First-principles data

When the initial uptake of RuO4 with no inhibitor on clean Ru(0001) vs. amorphous HfO2 with 6.7 OH/nm² (precursor supplied at 10 Pa) is calculated with transition-state theory on r2SCAN+rVV10 (no better than guessing on published processes) (remark: this method missed its lab check on sticking probabilities; first steps on ideal surfaces, not a film's selectivity; one patch of a glass that a learned potential made; the limits are for a further step that takes 1 s or no time; this approach missed its lab check on selectivity; uptake on Ru(0001) may be too high), the lower limit of log10 of the uptake rate on Ru(0001) over that on HfO2 (150 °C) is 9.5, the lower limit of log10 of the uptake rate on Ru(0001) over that on HfO2 (250 °C) is 8.5, the lower limit of log10 of the uptake rate on Ru(0001) over that on HfO2 (350 °C) is 7.8, the upper limit of log10 of the uptake rate on Ru(0001) over that on HfO2 (150 °C) is 18.1, the upper limit of log10 of the uptake rate on Ru(0001) over that on HfO2 (250 °C) is 18.0 and the upper limit of log10 of the uptake rate on Ru(0001) over that on HfO2 (350 °C) is 18.0.